Computed values

GaAlS3 [P31c]
functional: DFT (r2SCAN)
ΔH_f: -1.02 eV atom⁻¹

BaLaPd2 [Amm2]
functional: DFT (r2SCAN)
ΔH_f: -0.66 eV atom⁻¹

Ca4ScGaAl2O10 [P2_1/c]
functional: hybrid DFT (HSE06)
ΔH_f: -3.02 eV atom⁻¹

AgTh2V3O12 [I4_1/amd]
functional: DFT (r2SCAN)
ΔH_f: -2.93 eV atom⁻¹